DFT results

## CoNiZnGe(1 1 0) slab [F-43m, cubic], 4.0 Å slab
r²SCAN+rVV10 results
work function: 4.6 eV

## Ta6Ru7(10-11) slab [R-3m, rhombohedral], 13.1 Å slab
HSE results
work function: 4.1 eV

## ScCuGa2 [Cmcm], (010) surface, 9.6 Å film
optPBE-vdW results
work function: 3.8 eV

## Nb5Al [Cmmm], (010) surface, 13.6 Å film
LDA results
work function: 4.4 eV

## WCo5Al4(1 1 0) slab [P4/mmm, tetragonal], 7.8 Å slab
HSE results
work function: 4.7 eV

## Ti3Ni3GeSi2 [P-62m], (10-10) surface, 15.8 Å film
LDA results
work function: 3.7 eV

## Al2Cu, (010) film, about 8 Å thick ({110} on the underlying cubic axes), with Ru for the outermost Cu
MS-B86bl results
work function: 4.2 eV

## Nb3ReSe8 [Cm], sheet, 2 layers
GGA-PBEsol results
remark: doubtful
work function: 5.4 eV

## LaPtAl(0 0 1) slab [Pnma, orthorhombic], 3.9 Å slab
MS-PBEl results
work function: 2.1 eV

## Sr2Pd2Bi3, (100) surface slab, about 11 Å thick, orientation given in the ordered crystal's axes, with antimony in place of the outermost bismuth
TM results
work function: 3.1 eV

## IrGe(1 1 0) slab [Pnma, orthorhombic], 4.5 Å slab
HSE results
work function: 4.9 eV

## Pt2AgGa2(1 0 0) slab [P4/mbm, tetragonal], 11.1 Å slab
TASK results
work function: 4.7 eV

## Ga2Sn2Bi [I4/mmm], (101) surface, 3.8 Å film
GGA-PBEsol results
work function: 4.3 eV

## MnFeAl2(1 0 0) slab [I-4m2, tetragonal], 3.6 Å slab
LDA results
work function: 3.8 eV

## Sc2SbSe(0 0 1) slab [Pnma, orthorhombic], 13.4 Å slab
HSE results
work function: 2.5 eV

## LaPdZnGe2 [I-4m2], (100) surface, 8.4 Å film
HSE results
work function: 3.9 eV

## Hf2TaSSe5, neutral Se vacancy (site 1 of 5) in a sheet, 27-atom cell
HISS results
work function: 4.9 eV

## Sc2GeTe4(0 0 1) slab [P-1, triclinic], 6.4 Å slab
GGA-PBEsol results
work function: 5.4 eV

## Y5RuCu4, (110) surface slab, ca. 7 Å thick, outermost copper exchanged for silver
HSE results
work function: 3.5 eV

## ScAg8Zn2, (110) surface slab, about 8 Å thick, orientation given in the ordered crystal's axes, with cadmium in place of the outermost silver
HSE results
work function: 4.1 eV

## La4AuAg2Ga(10-10) slab [R-3m, rhombohedral], 7.6 Å slab
r²SCAN results
work function: 2.9 eV

## FeCo5(1 1 0) slab [P4/mmm, tetragonal], 10.4 Å slab
r²SCAN results
work function: 4.4 eV

## PtPdTe3Se [P3m1, trigonal], 2D form, 2-layer
HSE06+D3(BJ) results
remark: doubtful
work function: 5.4 eV

## YPdBC [P4/nmm], (100) surface, 11.1 Å film
r²SCAN+D3(BJ) results
work function: 3.6 eV